tetragonal Mg₅Rh₃ (P4/mmm) | r2SCAN+rVV10 | area-weighted mean surface energy from the Wulff construction 1.194 J m⁻² | percentage of total facet area from the dominant form in the equilibrium morphology 50 % | particle flatness (Wulff model) 2.26 | crystal elongation from the Wulff construction 1 | sphericity Ψ of the equilibrium particle shape 0.82 | 5 nm particle formation energy -0.234 eV atom⁻¹
tetragonal TaFePd₆ (P4/mmm) | DFT (r2SCAN) | area-weighted mean surface energy from the Wulff construction 1.85 J m⁻² | particle flatness (Wulff model) 1.15 | crystal elongation from the Wulff construction 1 | 5 nm particle formation energy -0.102 eV atom⁻¹
rhombohedral Ba₃Sr₄O₇ (R-3m) | r2SCAN+rVV10 | area-weighted mean surface energy from the Wulff construction 0.62 J m⁻² | percentage of total facet area from the dominant form in the equilibrium morphology 100 % | particle flatness (Wulff model) 1 | crystal elongation from the Wulff construction 1.01 | sphericity Ψ of the equilibrium particle shape 0.81 | 5 nm particle formation energy -2.823 eV atom⁻¹
MgFeIr (P4/nmm) | DFT (r2SCAN) | area-weighted mean surface energy from the Wulff construction 1.16 J m⁻² | percentage of total facet area from the dominant form in the equilibrium morphology 56 % | particle flatness (Wulff model) 2.816 | crystal elongation from the Wulff construction 1 | sphericity Ψ of the equilibrium particle shape 0.78 | 5 nm particle formation energy -0.076 eV atom⁻¹